DFT results

formula & system & functional & mean IAO-derived total charge carried by the outer-shell waters [e] \\
\hline
[TiO(OH)₃]− in water & tetrahedral, S = 0 & ωB97M-V/SMD//B3LYP-D4 with 12 explicit outer waters & -0.29 \\
C₂HO₄⁻ in aqueous solution & singlet, protonated at carboxyl O; ligand, in any protonation state: oxalate & ωB97M-V/SMD//B3LYP-D4 with 12 explicit outer waters & -0.22 \\
[Fe(OH)₄]− in water & tetrahedral, sextet & ωB97M-V/SMD//B3LYP-D4 with 12 explicit outer waters & -0.38 \\